Computed values

an α-In2Se3-type monolayer of GaInS2Se (S-Ga-Se-In-S from the bottom), the polar form is the one with its fourfold metal below, uniform polarization reversal at fixed lattice, starting with the fourfold metal below and sixfold above, s is the path length over all atoms; r²SCAN+rVV10 (remark: not checked against measurements); z_X,mid − (z_M1 + z_M2)/2 at s = 2.3 Å: -0.07 Å; z_X,mid − (z_M1 + z_M2)/2 at s = 2.65 Å: -0.17 Å; z_X,mid − (z_M1 + z_M2)/2 at s = 2.99 Å: -0.28 Å; z_X,mid − (z_M1 + z_M2)/2 at s = 3.34 Å: -0.36 Å; z_X,mid − (z_M1 + z_M2)/2 at s = 3.67 Å: -0.41 Å; z_X,mid − (z_M1 + z_M2)/2 at s = 4.02 Å: -0.44 Å